1. NaCuScCl5 (space group C2/c): r²SCAN mean Bader basin volume V_Bader of Na 11.0 Å^3, mean Bader basin volume V_Bader of Cu 14.4 Å^3, mean Bader basin volume V_Bader of Sc 9.8 Å^3, mean Bader basin volume V_Bader of Cl 31.4 Å^3